DFT results

1. Ti2BN(001) surface in Cmcm, thickness t = 7.5 Å: DFT-r2SCAN average nearest-neighbor distance 1.945 Å, slab thickness between the outermost nuclei 6.173 Å, minimum atomic pair distance r_min 1.739 Å